Simulation summary

Task: estimate the r²SCAN+rVV10 result for orthorhombic Sn2SiO6 (P21212, no. 18).
Answer: total magnetic moment per atom 0.00 μ_B/atom

Q: What does r2SCAN give for NiPd2Cu (P4/mmm)?
A: The total magnetic moment per atom is 0.35 μ_B/atom.

Task: estimate the r2SCAN result for monoclinic ZrSnGe2 (P21/c, no. 14).
Answer: total magnetic moment per atom 0.00 μ_B/atom

Q: What does PBEsol give for rhombohedral ScNb2C2 (R-3m, no. 166)?
A: The total magnetic moment per atom is 0.00 μ_B/atom.

Q: What does r2SCAN give for orthorhombic LaMgSi2 (Cmcm, no. 63)?
A: The total magnetic moment per atom is 0.00 μ_B/atom.

Q: What does r2SCAN give for tetragonal Ac2Ge3 (I-42d, no. 122)?
A: The total magnetic moment per atom is 0.00 μ_B/atom.

Q: What does r2SCAN give for cubic RbBaAs (F-43m, no. 216)?
A: The total magnetic moment per atom is 0.00 μ_B/atom.

Q: What does r2SCAN give for Fe13Sn3 (Pm-3m)?
A: The total magnetic moment per atom is 2.13 μ_B/atom.